## 5-layer stack of WSe2 in AbA CaC AbA BcB CaC stacking, sites lettered from the bottom, anions in capitals
rev-vdW-DF2 results
remark: not checked against measurements
mean on-site electrostatic potential of layer 2 with respect to that of layer 1 (layers labeled from the bottom): 60.7 mV
mean on-site electrostatic potential of layer 3 with respect to that of layer 2 (layers labeled from the bottom): -51.9 mV
mean on-site electrostatic potential of layer 4 with respect to that of layer 3 (layers labeled from the bottom): -53.4 mV
mean on-site electrostatic potential of layer 5 with respect to that of layer 4 (layers labeled from the bottom): -62.0 mV

## otherwise H-covered Si(110), reaction SiH3CH3(g) → SiH3* + CH3* (dissociative adsorption) at two top atoms that surface each other across a trough (bare Si and bare Si), 1.25 nm² cell
r2SCAN+rVV10 results
bond distance of the new Si-Si bond in the product state: 2.35 Å
product-state bond length of the newly formed C–Si bond: 1.89 Å

## zinc-blende InP (space group F-43m), Li on In's site, charge -2, no free-carrier scattering, 1e20 defects/cm³, 300 K, relaxation-time approximation
r2SCAN + T-matrix and Boltzmann transport results
remark: this method missed its lab check on dopants that give free carriers; the defect's scattering is probably a little low; the change in the bonds probably reaches beyond the atoms calculated
phonon frequency at 50% cumulative lattice thermal conductivity: 1.1 THz
phonon mean-free-path threshold below which 50% of heat conduction occurs: 470 nm

## elementary step CH3C(O)2CHC(CH)O* + * → CH3C(O)2CHC(C)O* + H* on Mo(110)
harmonic transition-state theory on r2SCAN+rVV10//rev-vdW-DF2 results
remark: the same calculation in rev-vdW-DF2 missed its lab check on barriers
log10(kf/s⁻¹) at 200 °C: 5.7
log10(kf/s⁻¹) at 300 °C: 7.1
log10(kf/s⁻¹) at 400 °C: 8.0
log10 kb (s⁻¹ per site, unit coverages) at 300 °C: 3.1

## clean Ir(111), surface Ir atom (bonded to 9 Ir, and to Cl of the adsorbate; 0.1 Å above the adsorbate-free surface's top heavy atom) beside intact adsorbed MoO2Cl2, coverage 0.98 per nm²
PBEsol ΔSCF on r2SCAN+rVV10 geometries results
remark: its lab check passed, but had no case like this; partly dissociated, with a bond stretched by over 18%; at best metastable, as a reacted form is lower
BE(Ir 4f7/2) relative to the Fermi edge with single-line experimental calibration: 60.64 eV
Ir 4f7/2 binding energy shift relative to the substrate peak: -0.17 eV

## rearranged form of bare C54-TiSi2(001), after adsorbing 5.1 Cl per nm², 1.57 nm² cell
r2SCAN+rVV10 results
remark: a rebuilt layer, which a real surface needn't reach
q_Ti from Bader analysis before modification, averaged over surface Ti that will bond to 1 added Cl: 1.25 e
mean net atomic charge (Bader) after modification, surface Ti with 1 added Cl neighbours: 1.44 e
⟨d⟩ before modification (intact back bonds to Si and Ti, surface Ti receiving 1 added Cl): 2.634 Å
⟨d⟩ after modification (intact back bonds to Si and Ti, surface Ti with 1 added Cl): 2.761 Å

## otherwise H-covered 4H-SiC(000-1) with bilayer steps, reaction AlCl3(g) → AlCl2* + Cl* (dissociative adsorption; AlCl2 goes to the Si atom and Cl to the C atom) at an atom of a step's edge and a top atom bonded to it (bare Si and bare C), 2.62 nm² cell
r2SCAN+rVV10 results
remark: this method missed its lab check on barriers
Ea from the adsorbed state: 3.01 eV
ETS relative to separated reactants: -0.30 eV
reverse reaction barrier: 0.68 eV

## tetragonal (P42/nmc) ZrO2 with Si on 18.8% of the cation sites, stress-free, one quasi-random Zr26Si6O64 cell
HSE06 results
remark: not checked against measurements; the tetragonal cell is distorted, and is tetragonal only on average
short lattice constant of the pseudocubic cell: 4.997 Å
intermediate pseudocubic lattice constant: 5.038 Å
longest pseudocubic lattice constant: 5.243 Å